Calculated properties

Calculations on AsH3 adsorbed on bare cubic TaN(100), distorted (coverage 0.65 per nm², intact) with RPBE (remark: the thin slab distorts; the surface is metastable, as it has a lower form; at best metastable, as a reacted form is lower in r2SCAN+rVV10) yield a shortest bond from adsorbate As to surface Ta of 2.82 Å.